| Formula | System | Theory | Remark | Result |
|---|---|---|---|---|
| amorphous In-Ga-Zn-O (In:Ga:Zn = 3:1:1) | Zn atom (with a share of the trapped electrons; neighbours O at 1.98 and 1.99 Å; nearest metal In at 2.55 Å; 5.41 Å from the defect) at interstitial H (charge -1; as a hydroxyl; nearest metals Ga at 2.5 Å, In at 2.7 Å, Ga at 2.7 Å, In at 2.9 Å and Ga at 3.1 Å) | r2SCAN meta-GGA | not checked against measurements; a learned potential made the glass; it may ionize in a larger cell; metals trap two of the electrons, and in HSE06 such forms are almost never as stable as charge +1; includes a lasting rearrangement of the glass; without the cell's charged background, about 0.2 eV higher per unit of positive charge; with the core hole its sign may differ | initial-state zinc 1s core-electron binding energy minus its mean value in the film without defects 1.10 eV; initial-state chemical shift of the Zn 1s XPS binding energy from the same atom's defect-free value 0.46 eV |
| grain-boundary diffusion of Si in the Σ9 (114)[1-10] symmetric tilt boundary of bcc Mo | - | DFT (PBEsol) | the same calculation in r2SCAN missed its lab check | relative energy of substitutional Si, referenced to the most stable Si state there 0.00 eV; energy of the Si–vacancy pair on the Mo lattice sites above the Si ground-state configuration there 1.53 eV; ΔE_int for Si (interstitial or interstitialcy, relative to the most stable Si state there) 0.97 eV |
| adsorbed SiH₂Cl₂ → adsorbed SiHCl₂ + adsorbed H on Ni/Si-terminated NiSi(111) bearing 1.3 iPr-amd ligands per nm² | 1.54 nm² cell, iPr-amd: N,N'-diisopropylacetamidinate | r2SCAN+rVV10//rev-vdW-DF2 | the same calculation in rev-vdW-DF2 missed its lab check on clean surfaces' barriers; the saddle is mainly another motion than the bond's breaking | forward barrier Ea,fwd, referenced to the adsorbed reactant 0.19 eV; transition-state energy relative to the separately adsorbed products 1.49 eV; transition-state energy relative to the gas-phase reactant -0.36 eV |
| extra O atom at an interstitial site near the amorphous Al₂O₃/amorphous SiO₂ interface | 2.0 Å into the amorphous Al2O3 from interface 1, bonded to 1 Al + 1 O at charge +1, bonded to 3 Al at charge -2 | HSE06 hybrid DFT | one site in one model; shallow levels aren't counted; includes a wider rearrangement of the stack; its depth differs with its charge | equilibrium charge state for EF = E_VBM of a-Al₂O₃ 1 e; charge state of lowest formation energy at the conduction band minimum of amorphous Al₂O₃ -2 e |